r²SCAN molecular dynamics run on clean Co(0001), recoil ejection of Co from the surface, outermost cobalt atom, bonded to 9 Co neighbors in the surface, launched outward along the normal with 6.708 eV, 0.63 nm² surface cell at 0 K, one trajectory finished: sphere-integrated magnetic moment on the Co after 12.77 fs = 2.05 Bohr magnetons, sphere-integrated magnetic moment on the Co after 23 fs = 2.18 Bohr magnetons, sphere-integrated magnetic moment on the Co after 36.3 fs = 2.26 Bohr magnetons, sphere-integrated magnetic moment on the Co after 48.68 fs = 2.29 Bohr magnetons, sphere-integrated magnetic moment on the Co after 65.88 fs = 2.32 Bohr magnetons, sphere-integrated magnetic moment on the Co after 86.93 fs = 2.39 Bohr magnetons